At the r²SCAN level, trigonal Sr₃Hf₂TiO₉ [P3̄m1] (remark: has imaginary modes; without LO-TO splitting) shows a highest optical phonon frequency at Γ of 865 cm^-1.